First-principles data

A (010) film of WPt3Ni (about 14 Å thick (on the ordered crystal's own axes)) was studied in r²SCAN, where its calculated energy band gap equals 0.00 eV.